First-principles data

rev-vdW-DF2 run on α-cristobalite SiO2(101) surface with 4.9 single silanol groups per nm², band of the antisymmetric deformation of CH3 bonded to N (the lower in wavenumber of 2 such; one mode per cell) at the reacting site after the step O-Hf(C5H5)(NMe2)2* → O-HfH(C5H5)(NMe2)* + MeN=CH2 (earlier: HfCp(NMe2)3 binds at O-H and loses NMe2 as HNMe2), cell area 1.6 nm² (remark: not checked against measurements; the product may have lower forms) finished: infrared band strength per cell for out-of-plane polarisation = 0.3 km/mol
r2SCAN+rVV10 run on H-terminated Si(111) (apart from the reaction site), band of the Si-H stretch of SiH bonded to three Si (2 modes per cell) at the reacting site before the step SiH2Cl2(g) → SiHCl2* + H* (at two neighbouring top atoms (bare Si and bare Si)), cell area 1.2 nm² (remark: not checked against measurements; this method's intensities are noisy on Si and Ge, and weak ones by twofold or more) finished: infrared band strength per cell for out-of-plane polarisation = 27 km/mol
r2SCAN+rVV10 run on hydroxylated m-HfO2(-111) with 2.3 terminal and 2.3 bridging OH groups per nm², band of the bend of OH bonded to two Hf (the lower in wavenumber of 2 such; one mode per cell) at the reacting site before the step O-H* + ZnEt2 → O-ZnEt* + C2H6, cell area 1.3 nm² (remark: not checked against measurements) finished: infrared band strength per cell for out-of-plane polarisation = 34 km/mol
r2SCAN+rVV10 run on β-Si3N4(0001) surface terminated with 6.0 NH2 and 6.0 NH per nm², band of the antisymmetric Si-N stretch of NH bonded to two Si (mixed with the rock of NH2 bonded to Si; one mode per cell) at the reacting site after the step N-H* + Hf(NEtMe)4 → N-Hf(NEtMe)3* + HNEtMe, cell area 1.5 nm² (remark: not checked against measurements; the product may have lower forms) finished: infrared band strength per cell for out-of-plane polarisation = 1.9 km/mol
rev-vdW-DF2 run on 2×1-reconstructed (100) face of germanium with one hydrogen atom chemisorbed on every dimer atom, band of the antisymmetric deformation of CH3 bonded to N (the lower in wavenumber of 2 such; 3 modes per cell) at the reacting site after the step Ge-H* + Hf(NEtMe)4 → Ge-Hf(NEtMe)3* + HNEtMe, cell area 1.3 nm² (remark: not checked against measurements; the product may have lower forms) finished: infrared band strength per cell for out-of-plane polarisation = 4.1 km/mol